Calculated properties

ordered Mo<sub>0.5</sub>W<sub>0.5</sub>S<sub>2</sub> (space group P-6m2, no. 187), neutral native Mo interstitial, referenced to the elemental phases, 24 atoms per supercell, biaxial ε<sub>∥</sub> = -1% in (0001); rev-vdW-DF2; E<sub>form</sub>: 2.69 eV
La<sub>4</sub>Se<sub>3</sub>O<sub>4</sub> (space group Amm2, no. 38), neutral La monovacancy (site 2 of 3), 33-atom cell, μ<sub>i</sub> = μ<sub>i</sub>(pure element); DFT-LDA (remark: doubtful: it includes the strain energy of another functional's geometry); E<sub>form</sub>: 10.28 eV
c-Si, neutral Si vacancy, 32-atom cell, μ<sub>i</sub> = μ<sub>i</sub>(pure element); PW91 (remark: doubtful: it includes the strain energy of another functional's geometry); E<sub>form</sub>: 3.62 eV [lab value: Si (Fd-3m): vacancy formation energy 4 eV (high-purity bulk, sealed in hydrogen atmosphere)]
ordered W<sub>0.25</sub>Mo<sub>0.75</sub>Te<sub>2</sub> (space group Imm2, no. 44), neutral Te monovacancy (site 4 of 4), 24-atom cell, μ<sub>i</sub> = μ<sub>i</sub>(pure element); rev-vdW-DF2; E<sub>form</sub>: 2.89 eV
HfSnSSe<sub>3</sub> (space group P3m1, no. 156), neutral O interstitial defect, 24-atom cell, μ<sub>i</sub> = μ<sub>i</sub>(pure element); SevenNet-0+D3(BJ) (machine-learned potential); E<sub>form</sub>: -1.62 eV
L10-ordered PtFe, neutral Pt monovacancy, 32-atom supercell, Pt-rich conditions; rSCAN (remark: not the ground state; doubtful: it includes the strain energy of another functional's geometry); E<sub>form</sub>: 2.16 eV
Zn2SeTe (space group P3m1), neutral Zn vacancy (next to 1 Se and 3 Te), under +3% of biaxial strain in the (0001) plane, 36-atom cell, from the pure elements; MACE-MPA-0 (machine-learned potential); E<sub>form</sub>: 1.95 eV
CaCuF<sub>4</sub> (space group I4/mcm, no. 140), neutral Ca-on-Cu antisite defect, 24-atom cell, μ<sub>i</sub> = μ<sub>i</sub>(pure element); r2SCAN meta-GGA (remark: doubtful: it includes the strain energy of another functional's geometry); E<sub>form</sub>: -6.45 eV